Calculated properties

H at the coincidence-site interface joining Mo(001) to TiN(001), 1 solute per 0.79 nm², 8:9 surface unit cell match, twist angle 45°, TiN strain -0.7% and -0.7% by r2SCAN (remark: not checked against measurements; an idealized interface, with no sites tried inside the TiN) → surface segregation energy of an interstitial solute from bulk Mo onto the Mo fracture surface (< 0 when bound) -1.37 eV
α-quartz silicon(IV) oxide, complex formed by C at the O position and C at the O position, charge 0, atom: C with 1 C at 1.39 Å and 2 Si at 1.87 to 1.89 Å, part of the defect by r2SCAN ΔSCF (remark: such values missed their lab check) → C 1s BE shift referenced to the carbon-on-silicon defect with charge 0 -7.90 eV, initial-state term of ΔE$_B$(C 1s) (reference: C on the Si site, defect charge 0) -6.58 eV, core-hole screening contribution to the C 1s binding-energy shift with respect to substitutional C_Si with charge 0 -1.32 eV